First-principles data

Zn2CdMg2Se5(100) surface in I-4m2, film thickness 4.1 Å by HISS => electron affinity 3.16 eV
HfCa6S8 in Fm-3m, v_S[0] center (6-fold site), 30 atoms/cell by HSE06 => theoretical maximum bandgap in the neighbourhood of the Fermi energy 2.133 eV, theoretical energy gap between occupied and unoccupied states 0.729 eV
Na2SrO2 in P-3m1, (11-20) surface, 11.2 Å film by LDA (remark: doubtful: it includes the strain energy of another functional's geometry) => specific surface energy 1.07 J m⁻²
In8Zn, thin film exposing the (100) face, around 10 Å thick, {110} surface in the parent cubic setting, substitutional Mg on the outermost In sites by GGA-PBEsol => work function Φ 3.73 eV
4H(a)-tantalum diselenide by r²SCAN => density of states N(E) averaged over approximately E_F ± 0.4 eV 0.634 states/eV per atom
CaMnCl6, sheet by HSE06 => ionization energy 8.72 eV
Pt3SeS3Te2 in P3m1, v_Te[0] center (site 2 of 2), 36-atom supercell, referenced to the pure elements by r²SCAN (remark: doubtful: it includes the strain energy of another functional's geometry) => E_form 1.40 eV
PtFr2H2 in I4/mmm by HISS => electron band mass 0.33 m_e
Ti5Si(10-10) surface in R32, film thickness 4.3 Å by r²SCAN => specific surface energy 1.98 J m⁻²
AgYCaS3 in C2/m, Se_S center (next to 4 Ag and 2 Y), 1 out of 18 by HSE06 => substitutional energy 0.26 eV
hexagonal Nb5Ge3, v_Nb[0] center (8-fold site), 32 atoms/cell by GGA-PBEsol => density of states N(E) averaged over approximately E_F ± 0.4 eV 0.697 states/eV per atom
SnAu6Rb2Si in R3m by TM => E_f -0.13 eV per atom
In4Cu2Au, thin film exposing the (100) face, thickness ≈ 11 Å, indices referred to the ordered cell, Cd substituted for the outermost In by r²SCAN => density of states N(E) averaged over approximately E_F ± 0.2 eV 0.395 states/eV per atom
Cd3Mg2S4Te(11-20) surface in R3m, film thickness 6.3 Å by optB88-vdW => theoretical E_g^dir 1.926 eV
AlTi7 in Fm-3m, Si_Al center, 1 out of 4 by r²SCAN => substitutional energy -0.67 eV
AuHf4C2S in P-6m2, B_C center, 1 out of 8 by r²SCAN => substitutional energy 0.78 eV
AuBa2O4(001) surface in I4/mmm, film thickness 12.9 Å by optPBE-vdW (remark: doubtful: it includes the strain energy of another functional's geometry) => specific surface energy 0.62 J m⁻²
MoPt2-type Pt2W, Ca_Pt center, doped with 5.56% calcium by HSE06 => density of states N(E) averaged over approximately E_F ± 0.4 eV 0.451 states/eV per atom
SrSn2Se3 in P-3m1, (10-10) surface, 14.8 Å film by HSE06 (remark: doubtful: it includes the strain energy of another functional's geometry) => specific surface energy 0.35 J m⁻²
Pd2AuIn in P4/mmm, Ni substituting for Au, 1 in 8 by r²SCAN => cell length a 4.126 angstrom, c-axis length 3.859 angstrom, average nearest-neighbor distance at the 12-coordinate dopant site 2.800 angstrom, lattice volume change on a per-atom basis -1.148 %
Ni2CoTa(100) surface in I-4m2, film thickness 7.2 Å by GGA-PBEsol => density of states N(E) averaged over approximately E_F ± 0.2 eV 1.140 states/eV per atom
full-Heusler Mn2TiGe by r²SCAN (remark: doubtful: it includes the strain energy of another functional's geometry) => E_f -0.19 eV per atom
Al4CoFe2 in I4/mmm, v_Co[0] center, 28 atoms/cell by r²SCAN (remark: doubtful: the average over energy may be far from the value at the Fermi level itself, and can even change the other way) => density of states N(E) averaged over approximately E_F ± 0.4 eV 0.670 states/eV per atom
Sn3CdSe4(10-10) surface in R-3m, film thickness 4.8 Å by GGA-PBEsol => electron affinity 4.06 eV